DFT results

At the RPBE on r²SCAN+rVV10 geometries level, single Ta atom on unsupported 1H-phase MoS2 monolayer with one substitutional O at an upper-face S site (remark: not checked against measurements; a lower state that displaces an atom of the sheet isn't counted) shows a barrier to pass through the sheet from its deepest site of 2.75 eV.
According to PBEsol, the self-adatom on the (311) surface of face-centered cubic aluminum (in a larger cell of 132 sites, ideal cut) (remark: the same calculation in r2SCAN missed its lab check; no saddle was resolved above the path's highest minimum; the saddle point is unconfirmed) has a migration barrier (along [0-11]) of 0.27 eV.
At the RPBE//rev-vdW-DF2 level, CH3CHOH adsorbed on W(110) (remark: the same calculation in rev-vdW-DF2 missed its lab check) shows a formation energy (against CH4(g), H2O(g) and H2(g)) of 2.06 eV.
According to scalar-relativistic r²SCAN, the lithium–vanadium neutral-atom pair in isolation (lowest electronic state found, positive if the V end is positive) has a dipole moment (2.2 Å apart) of -1.95 D.
At the LAK + Landauer transport level, P at the Σ11 (113)[1-10] STGB in fcc Rh (interstitial, 8.35 solute atoms per nm²) (remark: the same calculation in r2SCAN missed its lab check on pure metals' clean boundaries; the solute changed the boundary's structure; may not be converged) shows a specific resistance added to the clean boundary's of 0.326 fΩ m², a specific resistance of 0.512 fΩ m², a mean electron reflection probability of 54.9 % and a Landauer conductance per area of 1.073 ×10¹⁵ S/m².
According to ωB97M-V/C-PCM//B3LYP-D4, HF-induced Si–Si bond scission in the silicon model cluster Si(SiH3)2F–SiH3 in the aqueous phase (3 further explicit waters, etchant at 1 mol/L, associative path) (remark: this method missed its lab check; the change with temperature is unreliable; the vibrations don't confirm a saddle) has a log10 of the Eyring rate per bond in s⁻¹ (80 °C, 1 mol/L of etchant) of -3.2.
According to r²SCAN, one P atom captured by the Al monovacancy in TiAl (titanium aluminide) in P4/mmm (P next to 8 Ti and 4 Al) (remark: not checked against measurements; run without spin, though r2SCAN would give the crystal moments) has a binding energy of interstitial P to the vacancy (positive if they attract, without zero-point energy) of 4.50 eV and a binding energy of interstitial P to the vacancy (positive if they attract, with zero-point energy) of 4.55 eV.
At the PBE0-D3(BJ)//ωB97X-D3(BJ) level, dissociative ionization of gas-phase MnCl(CO)3 by electron impact to give Mn(CO)3⁺ + Cl + 2e⁻ (remark: not checked against measurements) shows a thermochemical threshold energy at 0 K of 10.61 eV.
At the PBE0-D3(BJ)//ωB97X-D3(BJ) level, gaseous MoCpCl(CO)2 shows an energy of the triplet relative to the singlet of 7.4 kJ/mol.
According to RPBE//rev-vdW-DF2, the *SiHN(C(CH3)(NCH(CH3)2))(CH(CH3)2) → *SiN(C(CH3)(NCH(CH3)2))(CH(CH3)2) + *H step on copper (111) (remark: not checked against measurements) has a reaction energy (each species adsorbed separately) of -0.17 eV.
According to ωB97M(2)//PBE0-D3(BJ), the gas-phase reaction CoCp(chd) + H2 → CoH(chd) + CpH (chd: 1,3-cyclohexadiene) (remark: not checked against measurements; the saddle lies below the separated products; the products need a change of spin; oxidative addition wasn't searched) has an activation enthalpy at 298 K (one step, from separated reactants) of 200.7 kJ/mol.
At the PBE0-D3(BJ)/SMD//B3LYP-D4 with 12 explicit outer waters level, ligand substitution in aqueous medium ([WO2(OH)2(H2O)2] + C6H6O3 ⇄ [WO2(C6H5O3)(OH)(H2O)] + 2 H2O) (ligand, in any protonation state: maltolate) (remark: not checked against measurements, and ωB97M-V/SMD's mean absolute error on binding constants is 1.8 log units) shows a log10 of the equilibrium constant at 25 °C of 7.9.
According to LAK on r²SCAN geometries, Si-substituted R3m InGaZnO4 (In-site fraction 6.25%, dopant density 7.7×10²⁰ cm⁻³) (crystal with Ga and Zn in separate layers, periodic array of neutral dopants, at the undoped r2SCAN lattice, no spin-orbit coupling) (remark: not checked against measurements) has a Fermi level above the conduction band edge of 0.966 eV.
At the HSE06 on r²SCAN geometries level, an In atom (bonded to 6 O at 2.04 to 2.43 Å) in low-density a-InGaZnO4 (ρ = 5.24 g/cm³) (defect-free, quenched sample 7) (remark: such values missed their lab check, which had only other elements; a learned potential made the glass; the sign means little, as η is near 1) shows a quadrupole coupling C_Q of ¹¹⁵In of 204 MHz.
According to scalar-relativistic ωB97M-V, an isolated pair of neutral Ge and Os atoms (lowest electronic state found, head-on collision, by centre-of-mass energy) (remark: not checked against measurements) has a distance of closest approach (at 300 eV) of 0.895 Å, a distance of closest approach (at 1000 eV) of 0.668 Å and a distance of closest approach (at 3000 eV) of 0.4942 Å.
At the HSE06 on r²SCAN+rVV10 geometries level, antipolar orthorhombic Pbca Hf0.5Zr0.5O2 with cation fractions of 12.5% yttrium and 12.5% niobium (stress-free, one quasi-random Hf12Zr12Y4Nb4O64 cell) (remark: not checked against measurements) shows a theoretical band gap (counting any defect levels) of 4.5 eV.
At the HSE06-D3(BJ)//r²SCAN+rVV10 level, the reaction WCl5 → WCl4* + Cl* on amorphous Al2O3 with 7.2 OH per nm² (1.11 nm² cell) (remark: r2SCAN+rVV10 missed its lab check on barriers; a higher saddle may lie on the way; an unconfirmed saddle; includes a surface proton's move; one patch of a glass that a learned potential made; other bonds change too; the adsorbed molecule has a nearly broken bond; the slab has a lower form) shows an activation barrier (from the adsorbed state) of 0.38 eV.
According to LDA, ZrO2 with the tetragonal P42/nmc structure (clamped to the polar phase's (001) plane at +2% biaxial strain, in its own lowest orientation) (remark: not checked against measurements; the tetragonal cell is distorted, and is tetragonal only on average) has a shortest edge of the pseudocubic cell of 5.093 Å, a middle edge of the pseudocubic cell of 5.117 Å and a longest edge of the pseudocubic cell of 5.318 Å.
At the ωB97M-V//ωB97X-D3(BJ) level, gaseous NiF(OH) (name: fluoro(hydroxo)nickel) shows a ground-state spin multiplicity of 3.
According to RPBE//rev-vdW-DF2, the reaction AlF* → Al* + F* on Al-terminated Al3Ta(110) has an activation barrier from the adsorbed reactant of 0.20 eV and an energy of the transition state relative to the gas-phase reactant of -0.97 eV.
At the r²SCAN level, an O atom (bonded to 3 In and 1 Ga; 3.05 Å from the defect) at an O vacancy holding one H (charge +1; as H on metal; the missing O was bonded to 4 In; nearest metals In at 2.2 Å, In at 2.3 Å, In at 2.4 Å, In at 2.5 Å and In at 3.7 Å) in amorphous oxide of In and Ga in the atomic ratio 1:1 (remark: such values missed their lab check; a learned potential made the glass) shows a quadrupole coupling C_Q of ¹⁷O of 1.92 MHz and a field-gradient asymmetry η of 0.22.
At the RPBE//r²SCAN+rVV10 level, the reaction SiHCl3(g) → SiCl3* + H* (dissociative adsorption; SiCl3 goes to the Si atom and H to the C atom) at two bonded surface atoms (bare Si and bare C) on otherwise H-terminated 4H-SiC(11-20) (1.07 nm² cell) (remark: not checked against measurements) shows an adsorption energy before reaction (negative if bound) of 0.24 eV and a reaction energy (from the separated reactants to the product) of -1.84 eV.
At the r²SCAN+rVV10 level, La/Al co-doped SrTiO3 perovskite (1 La replacing Sr and 1 Al replacing Ti per 4 f.u.) (lowest arrangement found, (110) film at -2% biaxial strain, space group Pm, pseudocubic axes a ≤ b) (remark: not checked against measurements; for one orientation of the dopants; its symmetry isn't settled) shows a lattice constant a of 3.856 Å, a lattice constant b of 3.856 Å, a lattice constant c of 3.788 Å, a volume per formula unit of 56.29 Å³, a mean bond angle at the anions that join octahedra of 169.5 degrees and a largest deviation of a cell angle from 90° of 2.0 degrees.
At the r²SCAN level, Sr_Hf in monoclinic hafnia in P21/c (net spin 0 μB at charge 0 and 1 μB at charge -1, in a metastable form at charge 0) (remark: one charge is never the lowest (negative U); from an extrapolated curve; such values missed their lab check) shows a relaxation energy (charge 0, from the geometry of charge -1) of 4.48 eV and a Huang Rhys factor (charge 0, from the geometry of charge -1) of 110.